{"compound": "BaRh₂Sn", "space_group": "R3̄m", "method": "AM05", "remark": "without LO-TO splitting", "highest zone-center phonon frequency [cm⁻¹]": 217}